{"compound": "α-cristobalite SiO2(101) with 4.9 single silanols per nm²", "system": "reaction O-WCl4* + GeH4 → O-WHCl3* + GeH3Cl (ligand swap with a co-reactant; following O-H* + WCl5 → O-WCl4* + HCl; the grafted W is bonded to one O and one OH of the surface), 1.63 nm² cell", "method": "transition-state theory on rev-vdW-DF2//r2SCAN+rVV10", "remark": "not checked against measurements", "log₁₀ of the rate of crossing the barrier from the gas, per free site, in s⁻¹, at p = 1 Torr and T = 100 °C": -6.8, "log₁₀ of the rate of crossing the barrier from the gas, per free site, in s⁻¹, at p = 1 Torr and T = 200 °C": -4.7, "log₁₀ of the rate of crossing the barrier from the gas, per free site, in s⁻¹, at p = 1 Torr and T = 300 °C": -3.3, "log₁₀ of the rate of crossing the barrier from the gas, per free site, in s⁻¹, at p = 1 Torr and T = 400 °C": -2.3, "log k (base 10, s⁻¹) referenced to the adsorbed state, T = 100 °C": -0.2, "log k (base 10, s⁻¹) referenced to the adsorbed state, T = 200 °C": 2.5}
{"compound": "amorphous phase of In-Ga-Zn-O with 1:1:4 cation stoichiometry", "system": "Zn atom (bonded to 4 O; 3.28 Å from the defect) at an O vacancy (charge 0; the missing O was bonded to 1 In, 1 Ga and 1 Zn; nearest metals In at 1.9 Å, Zn at 2.0 Å, Ga at 2.0 Å, Zn at 3.2 Å and Zn at 3.3 Å)", "method": "r2SCAN meta-GGA", "remark": "not checked against measurements; a learned potential made the glass; it may ionize in a larger cell; with the core hole its sign may differ", "initial-state Zn 1s binding energy relative to the average for zinc in the defect-free film [eV]": 0.10, "initial-state ΔBE(Zn 1s) vs. the same atom without the defect [eV]": 0.08}